Computed values

a 2-atom Fe cluster on bare RuO2(110), lowest heaped or upright form / GGA-PBEsol (remark: the slab's magnetism may be an artefact) / shortest Fe-Fe internuclear distance in the cluster: 2.08 Å / nearest-neighbour distance to surface O: 1.81 Å / Σq_Bader over the cluster atoms: 0.87 e / net spin magnetization of the cluster by Hirshfeld partitioning: 5.8 μ_B / adhesion energy relative to the free cluster frozen in its supported geometry (positive = bound): 3.88 eV